Calculated properties

crystal	space group	functional	remark	highest zone-center phonon [cm-1]
Cl4 In1 K1	I-4, No. 82	r2SCAN	without LO-TO splitting	325
Sc2YN3	Cmcm	PBEsol	without LO-TO splitting	579